Calculated properties

formula	symmetry	functional	enthalpy of formation [eV atom⁻¹]
C6H6S5	P21/c	r²SCAN+rVV10	0.06